{"compound": "tetragonal BaIr2Sn2", "space_group": "#129", "method": "SCAN", "calculated density [g/cm3]": 11.09, "density of states at the Fermi energy [per eV per atom]": 0.50}
{"compound": "rhombohedral ZrPt3", "space_group": "#166", "method": "r2SCAN+rVV10", "calculated density [g/cm3]": 17.43, "formation energy with respect to competing phases [meV per atom]": 6, "cohesive energy of the solid [eV per atom]": 7.20, "density of states at the Fermi energy [per eV per atom]": 0.193}
{"compound": "monoclinic LaSbO", "space_group": "#11", "method": "DFT (r2SCAN)", "calculated density [g/cm3]": 6.42, "formation energy with respect to competing phases [meV per atom]": 6, "cohesive energy of the solid [eV per atom]": 5.58, "density of states at the Fermi energy [per eV per atom]": 0.02}
{"compound": "chalcopyrite BeSiAs2", "method": "DFT (r2SCAN)", "calculated density [g/cm3]": 4.10, "formation energy with respect to competing phases [meV per atom]": -118}
{"compound": "orthorhombic FeCrO3", "space_group": "#33", "method": "r2SCAN+U", "calculated density [g/cm3]": 4.96, "formation energy with respect to competing phases [meV per atom]": 30, "expt.": "FeCrO3 (R-3c): density = 5 g/cm³"}
{"compound": "tetragonal MgSc2O4", "space_group": "#122", "system": "treated as non-magnetic", "method": "r2SCAN+U", "calculated density [g/cm3]": 3.77}
{"compound": "β-Ta3Ge", "method": "DFT (r2SCAN)", "calculated density [g/cm3]": 14.81, "formation energy with respect to competing phases [meV per atom]": -39, "cohesive energy of the solid [eV per atom]": 7.27, "density of states at the Fermi energy [per eV per atom]": 0.47, "expt.": "Ta3Ge (Fe3P type, I-4): density = 14.83 g/cm³ (X-ray density, X-ray powder diffraction)"}
{"compound": "Tm2Re3Os", "space_group": "P63/mmc", "method": "DFT (r2SCAN)", "calculated density [g/cm3]": 16.80, "formation energy with respect to competing phases [meV per atom]": -9, "density of states at the Fermi energy [per eV per atom]": 0.90}
{"compound": "rhombohedral SrHf(BO3)2", "space_group": "#148", "method": "DFT (r2SCAN)", "calculated density [g/cm3]": 5.26, "formation energy with respect to competing phases [meV per atom]": -18, "cohesive energy of the solid [eV per atom]": 6.95}
{"compound": "rhombohedral CaMg2Bi6", "space_group": "#166", "system": "treated as non-magnetic", "method": "r2SCAN+rVV10", "calculated density [g/cm3]": 7.73, "cohesive energy of the solid [eV per atom]": 2.59, "density of states at the Fermi energy [per eV per atom]": 0.004}
{"compound": "tetragonal Ni5Si2B", "space_group": "#140", "method": "DFT (r2SCAN)", "calculated density [g/cm3]": 7.46, "formation energy with respect to competing phases [meV per atom]": 24, "cohesive energy of the solid [eV per atom]": 5.27, "density of states at the Fermi energy [per eV per atom]": 0.30}
{"compound": "Bi7Te", "space_group": "C2/m", "system": "no spin", "method": "r2SCAN+rVV10", "calculated density [g/cm3]": 9.36, "cohesive energy of the solid [eV per atom]": 2.53, "density of states at the Fermi energy [per eV per atom]": 0.163}
{"compound": "orthorhombic La2Rh5PdB4", "space_group": "#47", "method": "DFT (r2SCAN)", "calculated density [g/cm3]": 9.46, "formation energy with respect to competing phases [meV per atom]": 69, "cohesive energy of the solid [eV per atom]": 6.01, "density of states at the Fermi energy [per eV per atom]": 0.35}
{"compound": "monoclinic Pt3SeS2", "space_group": "#15", "method": "DFT (r2SCAN)", "calculated density [g/cm3]": 10.26, "formation energy with respect to competing phases [meV per atom]": 29, "cohesive energy of the solid [eV per atom]": 4.71}
{"compound": "hexagonal K3PtIn", "space_group": "#187", "method": "DFT (r2SCAN)", "calculated density [g/cm3]": 3.01, "cohesive energy of the solid [eV per atom]": 2.36, "density of states at the Fermi energy [per eV per atom]": 0.591}
{"compound": "Sr2Rh4B3", "space_group": "C2", "method": "DFT (r2SCAN)", "calculated density [g/cm3]": 7.07, "cohesive energy of the solid [eV per atom]": 5.41, "density of states at the Fermi energy [per eV per atom]": 0.246}